Calculated properties

1. methylated amorphous SiO<sub>2</sub> with 2.8 Si-CH<sub>3</sub>/nm² and 1.4 OH/nm² (model of SiOCH), reaction [CHO2]* + Ru(tmm)(CO)3 → [CHO2]Ru(tmm)(CO)2* + CO (Ru(tmm)(CO)3 = tricarbonyl(trimethylenemethane)ruthenium) at a full inhibitor layer of HCOOH (bound by HCOOH + OH* → CHO2* + H2O; 1.4 per nm²), supercell area of 1.45 nm²: HSE06-D3(BJ)//r2SCAN+rVV10 (remark: not checked against measurements; one patch of a glass that a learned potential made; the slab may have a lower form) reaction energy before product desorption, relative to the separated reactants 0.98 eV, reaction energy from the separated reactants to the separated products 1.06 eV